CeSi2 [I41/amd] by PBEsol => lowest optical phonon at the zone centre (negative if imaginary) 115.0 cm⁻¹
SrPbMgH6 [P3m1], on the lattice of BaSrMgH6 by PBEsol => theoretical smallest direct gap 2.188 eV